Calculated properties

an O vacancy near the interface of amorphous HfO2 on monolayer WS2, 2.2 Å into the amorphous HfO2 from interface 2, at a site bonded to 3 Hf, Fermi level at the VBM of monolayer WS2, against O2 molecules; HSE06+D3(BJ) (remark: one site in one model; a lower structure may be missing; not checked against measurements); E_f (q = +2): 0.10 eV
amorphous In-Ga-Zn oxide (In:Ga:Zn = 3:1:2), O atom (bonded to 3 In and 1 Zn; 3.34 Å from the defect) at an O vacancy (charge +2; the missing O was bonded to 2 In and 1 Zn; nearest metals Zn at 2.2 Å, In at 2.3 Å, In at 2.4 Å, Zn at 2.7 Å and In at 3.0 Å); LAK on r2SCAN geometries (remark: such values missed their lab check; a learned potential made the glass; includes a lasting rearrangement of the glass); ¹⁷O NMR quadrupolar coupling parameter C_Q: -2.30 MHz
an O vacancy with added 2 H near the interface of orthorhombic Hf0.5Zr0.5O2(100) on amorphous SiO2, 5.9 Å into the orthorhombic Hf0.5Zr0.5O2 from interface 1; HSE06 (remark: one site in one model; the passivant doesn't stay bonded at the defect; not checked against measurements); binding energy (positive if bound) relative to 2 free H atoms (Fermi level at the VBM of orthorhombic Hf0.5Zr0.5O2): 9.84 eV
α-cristobalite SiO2(101) surface with 4.9 single silanol groups per nm², Cl atom (in ClHSSb; bonded to Sb) of the adsorbed product of the step O-SbCl2* + H2S → O-SbCl(SH)* + HCl (earlier: SbCl3 binds at O-H and loses Cl as HCl), surface coverage 0.61 nm⁻²; r2SCAN on r2SCAN+rVV10 geometries (remark: the product may have lower forms; less sure, as electrons probably drifted into a level that the hole pulls down); Cl Bader charge (core-hole state, incl. hole charge): 0.11 e; Bader electron gain ΔN of the adsorbate in response to core ionization (overestimates the transferred charge): 0.14
a-In2O3, reaction In-O + NH3 → In-NH2 + H-O of one molecule with one In-O bond, at one representative 2.24 Å In–O bond, attacked In coordinated by 6 O, leaving O by 4 In at 99°, 100° and 103° to that bond; transition-state theory on r2SCAN+rVV10 (remark: not checked against measurements; a learned potential made the glass; other bonds change too; the search is unsure in glasses with a metal; rough, as the saddle's unstable mode wasn't resolved; the attacked bond doesn't fully break; includes a lasting rearrangement of the glass; no tunnelling or back reaction); log₁₀ k_eff (effective rate per bond in s⁻¹, equilibrium with 1 bar gas, 400 °C): -17.3; log₁₀ k_eff (effective rate per bond in s⁻¹, equilibrium with 1 bar gas, 900 °C): -8.0
zinc-blende CdTe [F-43m], Pb on Cd's site, net spin 1 μB at charge +1 and 0 μB at charge 0; HSE06 (remark: such barriers missed their lab check, and real ones can be far lower); height of the crossing point above the initial-state minimum in the configuration coordinate diagram, electron capture at q = +1: 0.66 eV; Marcus-theory energy barrier to electron capture, initial charge +1: 0.84 eV; hole capture barrier E_b (classical, CCD, initial charge state q = 0): 0.10 eV; hole capture barrier from Marcus theory (initial charge state 0): 0.07 eV
the reaction ZrCp2Cl2* + Al(N(CH3)2)2* → ZrCp2Cl* + Al(N(CH3)2)2Cl* on Al-terminated D023-ZrAl3(110); rev-vdW-DF2 (remark: this method puts whole depositions too far uphill); energy change of the surface reaction, each species adsorbed on its own: -0.62 eV
a free-standing (111) film of 6 cation layers cut from polar orthorhombic (Pca21) Hf0.5Zr0.5O2, polar axis c, Hf and Zr in alternate planes, with 1 × (OH⁻ added on the positive face and H⁺ added on the negative face), doped with 2 La for Hf and 1 O vacancy per 45 Å² cell, dopants in the outermost cation layer at the polarization's positive face; r2SCAN on r2SCAN+rVV10 geometries (remark: not checked against measurements; sensitive to the arrangement of H); ΔE_vac(doped) − ΔE_vac(undoped) with ΔE_vac taken as positive minus negative polar face: -1.31 eV
bare MgO(100), surface O atom (bonded to 5 Mg, and to Al of the adsorbate; 0.3 Å above the adsorbate-free surface's top heavy atom) beside intact adsorbed AlEt3, coverage 0.71 per nm²; PBEsol ΔSCF on r2SCAN+rVV10 geometries (remark: its lab check passed, but had no case like this); BE(O 1s) relative to E_vac of the surface prior to adsorption (single-line experimental calibration): 534.78 eV; O 1s chemical shift referenced to the substrate's own O 1s line: 0.74 eV
bare Cu(111), band of the C-H stretch of CH bonded to two C (one mode per cell) at the reacting site after the step RuCp2 → Ru(C5H5)* + C5H5*, 0.9 nm² cell; r2SCAN+rVV10 (remark: such values missed their lab check in r2SCAN+rVV10; the product may have lower forms); harmonic wavenumber: 3130 1/cm; anharmonic wavenumber ν̃_anh (Morse approximation): 2997 1/cm; harmonic wavenumber after deuteration (H → D): 2313 1/cm
amorphous oxide with a metal composition of In:Ga:Zn = 1:1:2, O atom (bonded to 1 In and 3 Zn; 2.98 Å from the defect) at an O vacancy holding two H (charge +2; as one H on metal and a hydroxyl; the missing O was bonded to 1 Ga and 2 Zn; nearest metals Ga at 1.9 Å, Zn at 2.0 Å, Zn at 2.5 Å, Ga at 3.3 Å and Zn at 3.4 Å); HSE06 on r2SCAN geometries (remark: such values missed their lab check; a learned potential made the glass; the sign means little, as η is near 1); ¹⁷O NMR quadrupolar coupling parameter C_Q: -2.13 MHz
gaseous GaH3(SMe2), name: (dimethyl sulfide)trihydridogallium; binary-encounter-Bethe (BEB) theory on G0W0 levels//ωB97X-D3(BJ) (remark: not checked against measurements); total electron-impact ionization cross section at 12 eV: 0.824 Å²; total electron-impact ionization cross section at 15 eV: 2.44 Å²; total electron-impact ionization cross section at 20 eV: 5.79 Å²; total electron-impact ionization cross section at 30 eV: 10.4 Å²; total electron-impact ionization cross section at 50 eV: 14.0 Å²; total electron-impact ionization cross section at 70 eV: 14.5 Å²
a Si dangling bond (backed by three N) with added F near the interface of Si3N4 on the polar faces of Al0.25Ga0.75N, 5.1 Å into the amorphous Si3N4 from interface 2, the N face, (000-1), of Al0.25Ga0.75N against Si3N4; HISS (remark: one site in one model; the site was built around H, so may be tight; a lower structure may be missing; not checked against measurements); passivation energy ΔE_pass w.r.t. molecular F2 at E_F − E_VBM = E_g/2 in Al0.25Ga0.75N (< 0 if exothermic): -6.03 eV; passivation reaction energy (negative if exothermic) from HF, releasing 1/2 H2, Fermi level at mid-gap of Al0.25Ga0.75N: -2.99 eV
amorphous oxide with a metal composition of In:Ga:Zn = 5:1:6, O atom (bonded to 1 In and 3 Zn; 3.18 Å from the defect) at an O vacancy with one H 2.5 Å away (charge -1; as H on metal; the missing O was bonded to 3 In; the metals nearest to the vacant site are In at 1.9 Å, In at 2.2 Å, In at 2.4 Å, In at 2.5 Å and Ga at 3.6 Å); r2SCAN (remark: such values missed their lab check; a learned potential made the glass; it may ionize in a larger cell; metals trap two of the electrons, and in HSE06 such forms are almost never as stable as charge +1; includes a lasting rearrangement of the glass); ¹⁷O NMR quadrupolar coupling parameter C_Q: -1.17 MHz; asymmetry parameter η of the electric field gradient tensor: 0.87
monoclinic HfO2 [P21/c], C on O's site next to Sc on Hf's site, charge +3, on the O site with 3 Hf at 2.04 to 2.14 Å, atom: C with 2 O at 1.33 to 1.36 Å, 2 Hf at 2.34 to 2.62 Å and 1 Sc at 2.39 Å, part of the defect; r2SCAN ΔSCF (remark: such values missed their lab check); C 1s initial-state CLS vs. C_i (q = +4): -2.60 eV
a-GaZnO (Ga:Zn = 2:1), Ga atom (bonded to 4 O at 1.80 to 1.89 Å), melt-quench model no. 4, without defects; r2SCAN (remark: such values missed their lab check; a learned potential made the glass; the sign means little, as η is near 1); quadrupole interaction constant C_Q of the ⁷¹Ga nucleus: -13.3 MHz; asymmetry parameter η of the electric field gradient tensor: 0.93
rutile tin dioxide [P4_2/mnm], substitutional Sc impurity at the Sn site, N↑ − N↓ equivalent to 1 μB at q = 0 and 0 μB at q = -1; HSE06; ΔQ (0/-1): 3.02 amu^½ Å; maximum ionic displacement between the 0 and -1 charge states: 0.16 Å
Ag monomer on W(100); PBEsol (remark: the same calculation in r2SCAN+rVV10 missed its lab check on metal adatoms); adsorption energy referenced to the isolated gas-phase atom (negative if bound): -3.418 eV
fluorinated bixbyite Y2O3(111), with 9.3 F per nm², etch step *YF3 + *O + HF(g) + H2O(g) → *YF3-F + *O-H + H2O(g) (HF splitting its H-F bond over YF3 and O, with H2O as the proton's relay), 1.94 nm² cell; rev-vdW-DF2//r2SCAN+rVV10 (remark: not checked against measurements; an adsorbed atom ends beneath the surface; the surface has many forms, and lower ones may exist); energy of the separated products relative to the separated reactants for the best site found: -0.56 eV
a-GaZnO (Ga:Zn = 1:1), Ga atom (bonded to 4 O; 3.21 Å from the defect) at an O vacancy holding two H (charge +2; as one H on metal and a hydroxyl; the missing O was bonded to 2 Ga and 1 Zn; nearest metals Ga at 1.8 Å, Zn at 2.2 Å, Ga at 2.9 Å, Zn at 3.1 Å and Ga at 3.2 Å); r2SCAN (remark: such values missed their lab check; a learned potential made the glass); quadrupole interaction constant C_Q of the ⁷¹Ga nucleus: 13.8 MHz; asymmetry parameter η of the electric field gradient tensor: 0.41
tantalum hemicarbide (Ta2C) [P-3m1], B diffusing interstitially, highest-energy transition state of (001) in-plane migration, B neighboring 2 Ta; r2SCAN; Bader charge on B: -1.33 e; boron atomic volume V from Bader partitioning: 11.8 Å3
baddeleyite (zirconia), complex formed by a substitutional Ta impurity at the Zr site and a substitutional Sc impurity at the Zr site, charge -1, spin 1/2, about C1 symmetry, nucleus: O with 3 Zr at 2.15 to 2.27 Å and 1 Ta at 2.16 Å, 2.16 Å from the atom with the most spin; DD-PBE0 on HSE06 geometries; ¹⁷O hyperfine coupling (A_xx + A_yy + A_zz)/3: 0.84 MHz; A_dip(¹⁷O) (A∥ = A_iso + 2A_dip): -3.72 MHz; nuclear quadrupole coupling constant of ¹⁷O: -1.11 MHz; Voronoi spin population of the atom: 0.038 electrons
OH- and H-passivated Si(100)-2×1 (one of each per dimer, OH lining one side of the row and H the other), N atom (in C16H41HfN4; bonded to 2 C and Hf; one of 3 alike) of reacted Hf(NEt2)4 (turned into C16H41HfN4 (with H from the slab, on O)), surface coverage 0.42 nm⁻²; r2SCAN on r2SCAN+rVV10 geometries (remark: the surface is metastable, as it has a lower form; other products may be lower); Bader effective charge of nitrogen in the ground state: -1.28 e; N Bader charge (core-hole state, incl. hole charge): -1.20 e; Bader electron gain ΔN of the adsorbate in response to core ionization (overestimates the transferred charge): 0.12; spread of the N 1s initial-state shifts across like atoms (highest minus lowest): 0.25 eV
amorphous oxide with a metal composition of In:Ga:Zn = 3:2:1, H atom (of a hydroxyl; nearest O at 0.968 and 2.75 Å; its O has Zn at 2.20 Å (which has 4 O), In at 2.24 Å (6 O), In at 2.26 Å (5 O)) at interstitial H (charge -1; as a hydroxyl; nearest metals In at 2.6 Å, Zn at 2.6 Å, In at 2.7 Å, Ga at 2.8 Å and Ga at 3.0 Å); r2SCAN (remark: such values missed their lab check, which had only other elements; a learned potential made the glass; it may ionize in a larger cell; metals trap two of the electrons, and in HSE06 such forms are almost never as stable as charge +1); C_Q (e²qQ/h) of ²H: 0.302 MHz; asymmetry parameter η of the electric field gradient tensor: 0.04
amorphous Ga-Zn oxide (Ga:Zn = 1:2), O atom (neighbours Zn at 1.88 Å (which has 2 O), Zn at 1.89 Å (4 O), Zn at 1.93 Å (4 O); 3.45 Å from the defect) at an O vacancy holding one H (charge 0; as H on metal; the missing O was bonded to 1 Ga and 3 Zn; nearest metals Ga at 2.0 Å, Zn at 2.0 Å, Zn at 2.5 Å, Zn at 2.5 Å and Zn at 2.8 Å); LAK on r2SCAN geometries (remark: a learned potential made the glass; this form is never the stable one in HSE06); spin-up minus spin-down s-electron count in the atomic PAW sphere: 0.012 electrons; n_p↑ − n_p↓ within the atomic PAW sphere: 0.113 electrons
B-Nb2O5 [C2/c], Fe on Nb's site; DD-RSH-CAM (remark: a charge may not be stable; this method missed its lab check on levels); luminescence band width at room temperature for capture of an electron by the defect with charge -1: 0.81 eV
γ-InSe:Ge (R3m) with 2% of In replaced by Ge (3.4 × 10^20 cm^-3), bulk layered crystal, periodic array of neutral dopants, site beside 3 Se and 1 In (in its layer's upper half, along z), at the undoped r2SCAN+rVV10 lattice, site symmetry 3m; r2SCAN+rVV10 (remark: not checked against measurements; another form is close in energy, and other methods may prefer it); mean lattice strain Δa/a on cell relaxation: -0.037 %; lattice strain parallel to c on releasing the cell constraint: -0.035 %; lattice strain perpendicular to the c axis upon cell relaxation: -0.039 %; doping-induced linear strain coefficient β (ε = βN): -1.10 Å3; calculated E_g(strained) − E_g(unstrained) for the dopant-induced lattice strain alone: 0.004 eV
4H-silicon carbide [P6_3mc], complex formed by a native C interstitial and a substitutional vanadium impurity at the Si site, 4H polytype, charge 0, Cs symmetry, local vibrational mode: the highest of 3, mainly a stretch of C-C; PBEsol at r2SCAN's lattice; harmonic wavenumber: 1478 1/cm
clean (10-10) surface of wurtzite ZnO, Mo atom (bonded to 2 O and 2 Cl, and to O of the surface) of intact adsorbed MoO2Cl2, surface coverage 0.75 nm⁻²; HSE06 ΔSCF on r2SCAN+rVV10 geometries (remark: its lab check passed, but had no case like this; partly dissociated, with a bond stretched by over 18%; its calibration, in a metal, may not carry over; at best metastable, as a reacted form is lower; less sure, as electrons probably drifted into a level that the hole pulls down; functionals disagree widely; less sure for a transition metal in a compound); BE(Mo 3d5/2) relative to E_vac of the surface prior to adsorption (single-line experimental calibration): 238.51 eV
AlMe2(OiPr) adsorbed on bare β-Si3N4(0001), coverage 0.67 per nm², reacted: split into Al (on N), 2 × CH3 (on Si) and C3H7O (on Si), 2 Al-C and 1 Al-O bonds opened; ωB97M-V//r2SCAN+rVV10 (remark: not checked against measurements; counts from the monomer, though the vapour can be largely dimers; the surface is metastable, as it has a lower form; other products may be lower); energy of reactive adsorption from the gas phase, negative for exothermic adsorption: -8.16 eV
dimolybdenum carbide (Mo2C) [Pbcn], ζ-Fe2N-type (a < c < b), shear on the (100) plane in the [001] direction, all other stress components relaxed; PBEsol (remark: the same calculation in r2SCAN missed its lab check); theoretical shear strength at the first true-stress peak: 22.5 GPa
a shorted capacitor of tetragonal (P4mm) KNbO3 (001) between Rh-ended RhAl(001) electrodes, 16 cation planes thick, ending in NbO2 below and KO above, CsCl-type RhAl strained to fit the film, abrupt single-domain model, polarized toward the top interface, reached by spontaneous reversal from the opposite polarity; LDA on r2SCAN+rVV10 geometries (remark: the same calculation in HSE06 missed its lab check; the electrode is strained by up to 5.6%; sensitive to the k-mesh; carriers spilled into the film in r2SCAN+rVV10, so barriers and fields reflect a pinned band edge, not the interface); n-type SBH (polarization away from the interface): -0.09 eV; E_C − E_F at the interface that the polarisation points towards: -0.23 eV; Φ_p (P pointing away from the interface): 1.61 eV; φ_Bp at the interface where P points from the film into the electrode: 1.75 eV